crystal & symmetry & theory & net magnetic moment μ [μ_B/atom] & expt. \\
\hline
CrO2 & I4/m & r2SCAN+U & 0.67 & CrO2 (rutile, P42/mnm): saturation moment per atom 0.67 μB (0 K) \\
Sr2FeN2 & I4/mmm & GGA-PBE & 0.39 & - \\
LiGeP & P3m1 & rev-vdW-DF2 & 0.00 & - \\
mercury telluride (HgTe) & Cmce & r2SCAN+rVV10 & 0.00 & - \\